Computed values

[optB88-vdW//r2SCAN+rVV10] bare W(110), reaction HfCl4 → HfCl3* + Cl* at a full inhibitor layer of benzoic acid (bound by PhCOOH → C7H5O2* + ½ H2; 2.0 per nm²), 1.48 nm² cell (remark: not checked against measurements; the inhibitors move aside, over an unknown barrier): energy of the adsorbed products relative to the separated reactants = -0.86 eV
[HSE06-D3(BJ)//r2SCAN+rVV10] bare amorphous HfO2, reaction Hf(NMe2)4 → Hf(NMe2)3* + NMe2* (Hf(NMe2)4 = tetrakis(dimethylamido)hafnium) at a full inhibitor layer of aniline (bound by aniline → C6H6N* + H*; 1.7 per nm²), less one molecule per cell,, 1.19 nm² cell (remark: not checked against measurements; one patch of a glass that a learned potential made; other bonds change too; the reference layer relaxed to a lower form): energy of the adsorbed products relative to the separated reactants = -4.23 eV
[r2SCAN+rVV10] amorphous SiO2 with 4.1 OH per nm², reaction [C8H17O3P]H* + MoO2Cl2 → [C8H17O3P]MoO2Cl* + HCl at a full inhibitor layer of octylphosphonic acid (bound by OctPO3H2 + OH* → PC8H18O3* + H2O; 4.1 per nm²), 1.45 nm² cell (remark: not checked against measurements; a chelated product may be lower; one patch of a glass that a learned potential made; the slab has a lower form): energy of the adsorbed products relative to the separated reactants = 0.12 eV
[rev-vdW-DF2//r2SCAN+rVV10] bare Co(0001), reaction Ru(EtCp)2 → Ru(EtCp)* + EtCp* (Ru(EtCp)2 = bis(ethylcyclopentadienyl)ruthenium) at a full inhibitor layer of trimethoxy(propyl)silane (bound by Si(nPr)(OMe)3 → SiC6H15O3* + ½ H2; 1.4 per nm²), 1.47 nm² cell (remark: not checked against measurements): energy of the adsorbed products relative to the separated reactants = -0.25 eV
[rev-vdW-DF2//r2SCAN+rVV10] H-passivated 4H-SiC(0001) with one H atom per top-layer Si, reaction Mo(PhEt)2 → Mo(PhEt)* + PhEt (Mo(PhEt)2 = bis(ethylbenzene)molybdenum), 0.98 nm² supercell (remark: not checked against measurements; a structure isn't fully relaxed; on the hexagonally stacked one of this polytype's two terraces): reaction energy to the fully separated products, referenced to the separated reactants = 0.47 eV
[r2SCAN+rVV10] bare TiN(100), reaction [C5H8N]* + Ru(EtCp)2 → EtCp* + [C5H8N]Ru(EtCp)* (Ru(EtCp)2 = bis(ethylcyclopentadienyl)ruthenium) at a full inhibitor layer of pentanenitrile (bound by BuCN → C5H8N* + ½ H2; 2.8 per nm²), less one molecule per cell,, 1.78 nm² cell (remark: not checked against measurements): energy of the adsorbed products relative to the separated reactants = 0.01 eV
[HSE06-D3(BJ)//r2SCAN+rVV10] hydroxylated monoclinic ZrO2(-111), with 4.5 bridging OH per nm², carrying the product of Mo(PhEt)2 → Mo(PhEt)* + PhEt, reaction Mo(PhEt)* + H2 → MoH(PhEt·H)*, 1.33 nm² supercell (remark: not checked against measurements; the path runs on past a lower product; the precursor's own reaction is doubtful): energy of the adsorbed products relative to the separated reactants = -0.50 eV
[r2SCAN+rVV10] Ru(0001), with a full layer of H in fcc hollows, reaction Hf(NMe2)4 → C8H23HfN4* + H* (by C-H scission; Hf(NMe2)4 = tetrakis(dimethylamido)hafnium), 1.01 nm² cell (remark: not checked against measurements): energy of the adsorbed products relative to the separated reactants = -0.44 eV
[rev-vdW-DF2//r2SCAN+rVV10] NH2- and H-passivated Si(100)-(2×1) with one of each on every dimer and the NH2 groups lined up on a single side of the row, reaction N-H* + MoCl5 → N-MoCl4* + HCl, 1.18 nm² supercell (remark: not checked against measurements; other bonds change too; the adsorbed by-product has given its proton to another atom): energy of the adsorbed products relative to the separated reactants = -1.23 eV, ΔE_des (gaseous product) = 0.70 eV
[ωB97M-V//r2SCAN+rVV10] a-Si2N2O (NH2: 1.7 nm⁻², OH: 3.4 nm⁻², NH: 3.4 nm⁻²), reaction N-H* + Ru(PhEt)(Et-chd) → N-Ru(Et-chd)(PhEt·H)* (Ru(PhEt)(Et-chd) = (1-ethyl-1,4-cyclohexadiene)(ethylbenzene)ruthenium), 1.18 nm² supercell (remark: not checked against measurements; its edge-sharing tetrahedra may be unusually reactive; one patch of a glass that a learned potential made; the slab has a lower form): energy of the adsorbed products relative to the separated reactants = 0.37 eV
[r2SCAN+rVV10] a-Al2O3 with an OH site density of 7.2 sites/nm², reaction [C6H5FN]* + MoCl5 → Cl* + [C6H5FN]MoCl4 at a full inhibitor layer of FC6H4NH2 (bound by FC6H4NH2 + OH* → C6H5NF* + H2O; 3.6 per nm²), 1.11 nm² supercell (remark: not checked against measurements; one patch of a glass that a learned potential made; the slab has a lower form): reaction energy to the fully separated products, referenced to the separated reactants = -0.11 eV
[RPBE//r2SCAN+rVV10] native-oxide model for ruthenium consisting of a disordered RuO2 layer on Ru(0001) with 3.8 OH per square nanometre, reaction HfCpCl3 → Hf(C5H5)Cl2* + Cl* (HfCpCl3 = trichloro(cyclopentadienyl)hafnium), 1.57 nm² supercell (remark: not checked against measurements; its electronic state is in doubt; one patch of a glass that a learned potential made): reaction energy with the products still adsorbed and the surface annealed, referenced to the separated reactants = -0.12 eV